According to DFT-r2SCAN, orthorhombic TiNbCo4 in Pmma (2 + 2 superlattice) (remark: doubtful) has a mean distance from Nb to its 16 nearest neighbours of 2.826 Å.